First-principles data

Task: estimate the r2SCAN result for orthorhombic Mn$_{2}$TiS$_{4}$ (Imma).
Answer: root-mean-square displacement of sulfur atoms along a at 298 K 0.096 Å, root mean square displacement (RMSD) of S along the crystallographic b axis at 298 K 0.100 Å and rms vibrational amplitude of sulfur in the c direction at 298 K 0.098 Å

Task: estimate the HSE06 + SOC result for CB electrons in orthorhombic BaCu$_{3}$InS$_{4}$ (Ama2).
Answer: S at carrier concentration 1e+18 cm⁻³ and T = 300 K -323 uV/K, S at carrier concentration 1e+19 cm⁻³ and T = 300 K -144 uV/K and S at carrier concentration 1e+20 cm⁻³ and T = 300 K -40 uV/K